Mo₂Te₃S [Cm], two-dimensional structure, 1 layer by HSE06@PBE (remark: doubtful) → electron affinity 3.78 eV
InGa₂P₃ [Imm2], (010) surface plane, 11.8 Å film by optB88-vdW → electron affinity 4.39 eV
Mg2Be4P3N [Cm], (010) surface, 5.3 Å film by HSE06@PBE → electron affinity 3.85 eV
CdCl₂ [R3̄m], two-dimensional structure, 5 layers by PBE+D3(BJ) → electron affinity 4.38 eV